Calculated properties

Zn2HgBiI3 (Pm)
functional: DFT-LDA
remark: doubtful: it includes the strain energy of another functional's geometry
energy of mixing ΔE_mix (reference states: Hg3BiI3 and Zn3BiI3, both in space group Pm): 0.678 meV/atom

BiHg2ZnI3 (#6)
functional: vdW-DF3-opt1
remark: doubtful: it includes the strain energy of another functional's geometry
energy of mixing ΔE_mix (reference states: Hg3BiI3 and Zn3BiI3, both in space group Pm): 23.31 meV/atom